Simulation summary

PBE0-D3(BJ)/SMD//B3LYP-D4 gives the aqueous oxidation of the Si-C bond of Si(OH)2F-CH3 (a cluster model of a low-k organosilicate) by peracetic acid (3 further explicit waters, etchant at 1 mol/L, multistep oxidation) (remark: this method missed its lab check) a Gibbs free energy of association of the separated reactants into the reactant complex at 25 °C of 13.5 kJ mol⁻¹, a free energy ΔG of the reaction intermediate referenced to infinitely separated reactants (adduct, 25 °C) of 60.3 kJ mol⁻¹, a Gibbs energy of the second transition state relative to the separated reactants (C-O forms, Si-C breaks and O-O breaks, 25 °C) of 125.3 kJ/mol and a relative free energy of the product complex (PC) at 25 °C, with the sum of the isolated reactants set to zero of -316.0 kJ mol⁻¹.
ωB97M-V/SMD//B3LYP-D4 gives OH⁻ attack on a SiF3-NHCH3 cluster representing SiCN with Si–N bond rupture in aqueous medium (extra explicit waters: 3, etchant: 1 M, mechanism: associative) (remark: this method missed its lab check) a Gibbs free energy of association of the separated reactants into the reactant complex at 25 °C of 37.0 kJ mol⁻¹, an activation free energy from the separated reactants to the first transition state (Si–O bond formation) at 25 °C of 37.5 kJ mol⁻¹, a free energy of intermediate 1 (adduct) at 25 °C with respect to the separated reactants of 15.7 kJ mol⁻¹, a ΔG(separated reactants → adduct Int2) at 25 °C of -68.0 kJ mol⁻¹, a G(TS3, 3 H transfers) − ΣG(isolated reactants) at 25 °C of -27.5 kJ mol⁻¹ and a relative Gibbs energy of intermediate 3 (adduct, 25 °C, separated reactants = 0) of -74.7 kJ mol⁻¹.